Calculated properties

Ir6InAl (space group P4/mmm), neutral In vacancy, 32-atom cell, from the pure elements by PET-OMat-S (machine-learned potential) => ΔEf 1.96 eV
ZrTiGe (space group I4/mmm) by r2SCAN+SOC => average volume per atom 18.1 Å³ per atom
Zn6S5Se (space group P31m), (10-10) surface, 17.2 Å film by HSE => surface energy γ 0.41 J/m^2
La4YIn5 (space group P4/mmm), (110) surface, 8.1 Å film by GGA-PBEsol (remark: doubtful: the cell's symmetry or starting geometry may have kept it from a lower structure) => E_vac − EF 3.40 eV
Ag3Cu2NiSn2 (space group P-4m2), Co atom occupying a Ni lattice site (Co(Ni)), 1 in 4 by GGA-PBEsol => density of electronic states g(E) within roughly 0.4 eV on either side of the Fermi level 0.396 states/eV per atom
tribarium silicate (space group I4/mcm), Ir atom occupying a Si lattice site (Ir(Si)), 1 in 4 by mTASK => M_tot per cell 1.001 Bohr magnetons, maximum spin magnetic moment on a single atom 0.623 Bohr magnetons
Sc4RhPd2Ag(10-10) surface (space group R-3m), 6.7 Å film by HSE (remark: doubtful: it includes the strain energy of another functional's geometry) => surface energy γ 1.44 J/m^2
ordered Ta0.25Nb0.75Zn (space group I4mm) by mBEEF => average volume per atom 16.5 Å³ per atom
HfTeSe4 (space group C2/m), ultrathin sheet, 3 layers by rVV10 => CBM depth below vacuum 4.94 eV
sodium trithiophosphate (space group Cmc2_1), Se atom occupying a S lattice site (Se(S)) (5-fold site), 16.7% Se by HSE => calculated largest eigenvalue gap in the neighborhood of the Fermi level 3.727 eV, calculated gap between the highest occupied and lowest unoccupied levels 3.727 eV
SiSn (space group Pnnm), (110) surface, 9.8 Å film, hydrogen-capped by HSE => CBM depth below vacuum 3.49 eV
Au2Ag(001) surface (space group I4/mmm), 18.4 Å film by EAM (force field) => surface energy γ 1.33 J/m^2
Sc3RhCu2(10-10) surface (space group P-3m1), 3.9 Å film by r²SCAN => density of electronic states g(E) within roughly 0.2 eV on either side of the Fermi level 0.972 states/eV per atom
CuH6N2Br (space group C2/c), Ge atom occupying a N lattice site (Ge(N)), 1 in 12 by rVV10 => average nearest-neighbor distance at the 3-coordinate dopant site 1.556 Å, volume change per atom 2.665 %
Ti2IrPtCu2Al2 (space group P-4m2), neutral Cu vacancy defect (v(Cu)) (site 1 of 2), 32-atom cell, from the pure elements by GGA-PBEsol => ΔEf 0.33 eV
Zr (space group Fm-3m), Ti substituting for Zr, 1 in 27 by DFT-LDA (remark: doubtful: it includes the strain energy of another functional's geometry) => substitution energy 0.28 eV
BaScCuTe3 (space group P2_1/m) by mBEEF => directionally averaged hole effective mass (harmonic mean) 0.498 m_0
SrReO3(110) surface (space group C2/m), 15.6 Å film by DFT-LDA => ionisation energy 3.70 eV
Cd2HgSeTe2(010) surface (space group Cm), 9.0 Å film by Stillinger-Weber (force field) => surface energy γ 0.57 J/m^2
manganese monoboride(001) surface (space group Cmcm), 4.4 Å film by DFT-LDA (remark: doubtful: it includes the strain energy of another functional's geometry) => surface energy γ 3.82 J/m^2
Pd2PtNi5 (space group Cmmm) by mBEEF => calculated Eg 0.00 eV
BaCF (space group C2/m), As atom occupying a C lattice site (As(C)), 1 in 8 by r²SCAN => M_tot per cell 1 Bohr magnetons, maximum spin magnetic moment on a single atom 0.277 Bohr magnetons
Pt7Cu4 (space group P-1) by PET-OMAD-S (machine-learned potential) => enthalpy of formation -0.11 eV/atom
copper indium telluride (space group Pmn2_1), neutral Cu on the Te site (Cu(Te)) (next to 3 Cu and 1 In), 32-atom cell, from the pure elements by r2SCAN+D4+SOC (remark: doubtful: it includes the strain energy of another functional's geometry) => ΔEf 2.19 eV